Calculated properties

bare amorphous HfO2, etch step *HfF + HF(g) → *HfF-F + H (on 1 O), where F is shared with Hf (HF splitting its H-F bond; once the site has reacted with 1 HF), 1.19 nm² cell by transition-state theory on RPBE//r²SCAN+rVV10 (remark: not checked against measurements; one patch of a glass that a learned potential made) => log10 of the rate of crossing the barrier in s⁻¹ (from the gas at 1 Torr, per free site, 25 °C) -4.5, log10 of the rate of crossing the barrier in s⁻¹ (from the gas at 1 Torr, per free site, 250 °C) -1.5, log10 of the rate of crossing the barrier in s⁻¹ (from the gas at 1 Torr, per free site, 600 °C) 0.1, log10 of the rate constant of crossing the barrier in s⁻¹ (from the adsorbed state, 25 °C) 3.1
α-quartz SiO2(0001) with a surface F density of 9.7 nm⁻², etch step (*O)SiF3 + H(g) → *O• + SiHF3(g) (H• breaking the last Si-O back bond, from the Si side; once the site has reacted with 1 HF), 1.44 nm² slab model by transition-state theory on HSE06-D3(BJ)//r²SCAN+rVV10 (remark: this method missed its lab check on barriers; a lower path may exist; its electronic state is in doubt; semilocal DFT tends to lower or remove radicals' barriers) => log10 of the rate of crossing the barrier in s⁻¹ (from the gas at 1 Torr, per free site, 25 °C) -38.2, log10 of the rate of crossing the barrier in s⁻¹ (from the gas at 1 Torr, per free site, 250 °C) -19.6, log10 of the rate of crossing the barrier in s⁻¹ (from the gas at 1 Torr, per free site, 600 °C) -9.7
otherwise H-covered 2×1 surface of diamond(001), reaction NH3(g) → NH2* + H* (dissociative adsorption) at the two atoms of one dimer (bare C and bare C), lateral cell area of 1.01 nm² by transition-state theory on RPBE//r²SCAN+rVV10 (remark: r2SCAN+rVV10 missed its lab check on barriers) => log10 of the rate of crossing the barrier in s⁻¹ (from the gas at 1 Torr, per free site, 700 °C) -2.4, log10 of the rate of crossing the barrier in s⁻¹ (from the gas at 1 Torr, per free site, 900 °C) -1.5, log10 of the rate of crossing the barrier in s⁻¹ (from the gas at 1 Torr, per free site, 1100 °C) -0.8
chlorinated α-Al2O3(0001) (terminal Cl density 5.1 nm⁻², bridging OH density 5.1 nm⁻²), reaction O-H* + TiCl4 → O-TiCl3* + HCl (first ligand exchange), lateral cell size 1.37 nm² by transition-state theory on HSE06-D3(BJ)//r²SCAN+rVV10 (remark: r2SCAN+rVV10 missed its lab check on barriers) => log10 of the rate of crossing the barrier in s⁻¹ (from the gas at 1 Torr, per free site, 100 °C) -17.8, log10 of the rate of crossing the barrier in s⁻¹ (from the gas at 1 Torr, per free site, 200 °C) -13.5, log10 of the rate of crossing the barrier in s⁻¹ (from the gas at 1 Torr, per free site, 300 °C) -10.6, log10 of the rate of crossing the barrier in s⁻¹ (from the gas at 1 Torr, per free site, 400 °C) -8.6, log10 of the rate constant of crossing the barrier in s⁻¹ (from the adsorbed state, 100 °C) -11.1, log10 of the rate constant of crossing the barrier in s⁻¹ (from the adsorbed state, 200 °C) -5.9
otherwise Cl-covered Ge(001)-2×1, reaction C2H4(g) → C2H4* (addition to dangling bonds; one C atom bonds to each site) at the two atoms of one dimer (bare Ge and bare Ge), 2.56 nm² cell by transition-state theory on RPBE//r²SCAN+rVV10 (remark: r2SCAN+rVV10 missed its lab check on barriers) => log10 of the rate of crossing the barrier in s⁻¹ (from the gas at 1 Torr, per free site, 400 °C) 1.5, log10 of the rate of crossing the barrier in s⁻¹ (from the gas at 1 Torr, per free site, 500 °C) 1.5, log10 of the rate constant of crossing the barrier in s⁻¹ (from the adsorbed state, 300 °C) 10.4, log10 of the rate constant of crossing the barrier in s⁻¹ (from the adsorbed state, 400 °C) 10.7, log10 of the rate constant of crossing the barrier in s⁻¹ (from the adsorbed state, 500 °C) 10.9
β-Si3N4(0001) with 6.0 NH2 and 6.0 NH per nm², reaction Cr(CO)6 → Cr(CO)5* + CO (neutral ligand's displacement), 1.50 nm² cell by transition-state theory on r²SCAN+rVV10 (remark: not checked against measurements) => log10 of the rate of crossing the barrier in s⁻¹ (from the gas at 1 Torr, per free site, 100 °C) -14.4, log10 of the rate of crossing the barrier in s⁻¹ (from the gas at 1 Torr, per free site, 200 °C) -11.0, log10 of the rate of crossing the barrier in s⁻¹ (from the gas at 1 Torr, per free site, 300 °C) -8.8, log10 of the rate of crossing the barrier in s⁻¹ (from the gas at 1 Torr, per free site, 400 °C) -7.2, log10 of the rate constant of crossing the barrier in s⁻¹ (from the adsorbed state, 100 °C) -8.1, log10 of the rate constant of crossing the barrier in s⁻¹ (from the adsorbed state, 200 °C) -3.6
five-coordinate site of α-AlF3(01-12), ligand transfer F* + SiBr4 → Br* + SiFBr3, which hands Br to a top Al atom (originally bonded to 5 F), A = 1.92 nm² per surface cell by transition-state theory on RPBE//r²SCAN+rVV10 (remark: r2SCAN+rVV10 missed its lab check on barriers) => log10 of the rate of crossing the barrier in s⁻¹ (from the gas at 1 Torr, per free site, 150 °C) -15.9, log10 of the rate of crossing the barrier in s⁻¹ (from the gas at 1 Torr, per free site, 250 °C) -12.9, log10 of the rate of crossing the barrier in s⁻¹ (from the gas at 1 Torr, per free site, 350 °C) -10.8
OH/H-terminated Si0.5Ge0.5(100) (OH on dimer Si, H on dimer Ge, on alternate sides of the row), etch step (*GeH)(*Si)2Si(OH) + HF(g) → (*GeH)(*Si)SiF(OH) + *SiH (HF breaking the Si-Si back bond), one Si whose initial neighbour distances are O 1.66, Si 2.35, Si 2.37, Ge 2.47 Å, in a 1.22 nm² cell by transition-state theory on r²SCAN+rVV10 (remark: this method missed its lab check on barriers; one random arrangement of the alloy) => log10 of the rate of crossing the barrier in s⁻¹ (from the gas at 1 Torr, per free site, 250 °C) -6.0, log10 of the rate of crossing the barrier in s⁻¹ (from the gas at 1 Torr, per free site, 600 °C) -2.3, log10 of the rate constant of crossing the barrier in s⁻¹ (from the adsorbed state, 25 °C) -13.5, log10 of the rate constant of crossing the barrier in s⁻¹ (from the adsorbed state, 250 °C) -2.3, log10 of the rate constant of crossing the barrier in s⁻¹ (from the adsorbed state, 600 °C) 3.8
a-Si2N2O (1.7 NH2 nm⁻², 3.4 OH nm⁻², 3.4 NH nm⁻²), etch step (*NH)2(*O)Si(OH) + HCl(g) → (*NH)2SiCl(OH) + *OH (HCl breaking the Si-O back bond), central Si with r(Si–O) = 1.62, 1.66 Å and r(Si–N) = 1.70, 1.73 Å before reaction, scissile bond 1.66 Å, A_cell = 1.18 nm² by transition-state theory on r²SCAN+rVV10 (remark: this method missed its lab check on barriers; a higher saddle may lie on the way; its edge-sharing tetrahedra may be unusually reactive; one patch of a glass that a learned potential made; one site of one small amorphous model; the saddle covers only a later part of the step; the surface is metastable, as it has a lower form) => log10 of the rate of crossing the barrier in s⁻¹ (from the gas at 1 Torr, per free site, 250 °C) -7.9, log10 of the rate of crossing the barrier in s⁻¹ (from the gas at 1 Torr, per free site, 600 °C) -3.6
unpassivated Si(111)-2×2 surface with silicon adatoms, reaction PCl3(g) → PCl2* + Cl* (dissociative adsorption; PCl2 goes to the Si adatom and Cl to the Si rest atom) at an adatom and the nearest rest atom (bare Si and bare Si), lateral cell area of 1.54 nm² by transition-state theory on r²SCAN+rVV10 (remark: this method missed its lab check on barriers) => log10 of the rate of crossing the barrier in s⁻¹ (from the gas at 1 Torr, per free site, 400 °C) 2.9, log10 of the rate of crossing the barrier in s⁻¹ (from the gas at 1 Torr, per free site, 600 °C) 2.5, log10 of the rate of crossing the barrier in s⁻¹ (from the gas at 1 Torr, per free site, 800 °C) 2.3, log10 of the rate of crossing the barrier in s⁻¹ (from the gas at 1 Torr, per free site, 1000 °C) 2.2, log10 of the rate constant of crossing the barrier in s⁻¹ (from the adsorbed state, 400 °C) 10.0, log10 of the rate constant of crossing the barrier in s⁻¹ (from the adsorbed state, 600 °C) 10.4
adsorbate-free GaN(11-20), reaction AsH3(g) → AsH2* + H* (dissociative adsorption; AsH2 goes to the Ga atom and H to the N atom) at two bonded surface atoms (bare Ga and bare N), lateral cell size 1.14 nm² by transition-state theory on rev-vdW-DF2//r²SCAN+rVV10 (remark: r2SCAN+rVV10 missed its lab check on barriers; a higher saddle may lie on the way) => log10 of the rate of crossing the barrier in s⁻¹ (from the gas at 1 Torr, per free site, 700 °C) 1.0, log10 of the rate of crossing the barrier in s⁻¹ (from the gas at 1 Torr, per free site, 900 °C) 1.4, log10 of the rate of crossing the barrier in s⁻¹ (from the gas at 1 Torr, per free site, 1100 °C) 1.8, log10 of the rate constant of crossing the barrier in s⁻¹ (from the adsorbed state, 700 °C) 8.0, log10 of the rate constant of crossing the barrier in s⁻¹ (from the adsorbed state, 900 °C) 8.9, log10 of the rate constant of crossing the barrier in s⁻¹ (from the adsorbed state, 1100 °C) 9.5
adsorbate-free AlN(10-10), reaction C3H8(g) → CH(CH3)2* + H* (dissociative adsorption; CH(CH3)2 goes to the Al atom and H to the N atom) at two top atoms that face each other across a trough (bare Al and bare N), lateral cell size 1.23 nm² by transition-state theory on rev-vdW-DF2//r²SCAN+rVV10 (remark: r2SCAN+rVV10 missed its lab check on barriers) => log10 of the rate of crossing the barrier in s⁻¹ (from the gas at 1 Torr, per free site, 1100 °C) 2.2, log10 of the rate of crossing the barrier in s⁻¹ (from the gas at 1 Torr, per free site, 1350 °C) 2.3, log10 of the rate of crossing the barrier in s⁻¹ (from the gas at 1 Torr, per free site, 1600 °C) 2.4, log10 of the rate constant of crossing the barrier in s⁻¹ (from the adsorbed state, 1100 °C) 10.5, log10 of the rate constant of crossing the barrier in s⁻¹ (from the adsorbed state, 1350 °C) 10.8, log10 of the rate constant of crossing the barrier in s⁻¹ (from the adsorbed state, 1600 °C) 11.0
amorphous HfOF2, ligand transfer F* + Al(CH3)3 → CH3* + AlF(CH3)2, which hands CH3 to a top Hf atom (originally bonded to 6 F), 1.39 nm² cell by transition-state theory on rev-vdW-DF2//r²SCAN+rVV10 (remark: r2SCAN+rVV10 missed its lab check on barriers; a higher saddle may lie on the way; one site of one small amorphous model; the barrier may be largely the molecule's release from another site; the products lie above the transition state) => log10 of the rate of crossing the barrier in s⁻¹ (from the gas at 1 Torr, per free site, 250 °C) 3.9, log10 of the rate of crossing the barrier in s⁻¹ (from the gas at 1 Torr, per free site, 350 °C) 3.1, log10 of the rate constant of crossing the barrier in s⁻¹ (from the adsorbed state, 150 °C) 6.4, log10 of the rate constant of crossing the barrier in s⁻¹ (from the adsorbed state, 250 °C) 7.6, log10 of the rate constant of crossing the barrier in s⁻¹ (from the adsorbed state, 350 °C) 8.3
clean Cu(111), reaction SiHMe3 → SiMe3* + H* (dissociative adsorption), lateral cell area of 0.88 nm² by transition-state theory on rev-vdW-DF2//r²SCAN+rVV10 (remark: r2SCAN+rVV10 missed its lab check on barriers) => log10 of the rate of crossing the barrier in s⁻¹ (from the gas at 1 Torr, per free site, 100 °C) 4.6, log10 of the rate of crossing the barrier in s⁻¹ (from the gas at 1 Torr, per free site, 200 °C) 3.9, log10 of the rate of crossing the barrier in s⁻¹ (from the gas at 1 Torr, per free site, 300 °C) 3.4, log10 of the rate of crossing the barrier in s⁻¹ (from the gas at 1 Torr, per free site, 400 °C) 3.2, log10 of the rate constant of crossing the barrier in s⁻¹ (from the adsorbed state, 100 °C) 8.7, log10 of the rate constant of crossing the barrier in s⁻¹ (from the adsorbed state, 200 °C) 9.3
sphalerite-type ZnS(110), clean surface, etch step CHF3(g) → CHF2 (on 1 S) + F (on 1 Zn) (CHF3 breaking its C-F bond), A = 1.22 nm² per surface cell by transition-state theory on ωB97M-V//r²SCAN+rVV10 (remark: not checked against measurements) => log10 of the rate of crossing the barrier in s⁻¹ (from the gas at 1 Torr, per free site, 25 °C) -24.6, log10 of the rate of crossing the barrier in s⁻¹ (from the gas at 1 Torr, per free site, 250 °C) -13.3, log10 of the rate of crossing the barrier in s⁻¹ (from the gas at 1 Torr, per free site, 600 °C) -7.0, log10 of the rate constant of crossing the barrier in s⁻¹ (from the adsorbed state, 25 °C) -19.5, log10 of the rate constant of crossing the barrier in s⁻¹ (from the adsorbed state, 250 °C) -6.1, log10 of the rate constant of crossing the barrier in s⁻¹ (from the adsorbed state, 600 °C) 1.0
clean AlAs(110), reaction H2S(g) → SH* + H* (dissociative adsorption; SH goes to the Al atom and H to the As atom) at two bonded surface atoms (bare Al and bare As), 1.36 nm² cell by transition-state theory on r²SCAN+rVV10 (remark: this method missed its lab check on barriers) => log10 of the rate of crossing the barrier in s⁻¹ (from the gas at 1 Torr, per free site, 400 °C) 4.1, log10 of the rate of crossing the barrier in s⁻¹ (from the gas at 1 Torr, per free site, 550 °C) 3.9, log10 of the rate of crossing the barrier in s⁻¹ (from the gas at 1 Torr, per free site, 700 °C) 3.8, log10 of the rate constant of crossing the barrier in s⁻¹ (from the adsorbed state, 400 °C) 7.2, log10 of the rate constant of crossing the barrier in s⁻¹ (from the adsorbed state, 550 °C) 8.3, log10 of the rate constant of crossing the barrier in s⁻¹ (from the adsorbed state, 700 °C) 9.1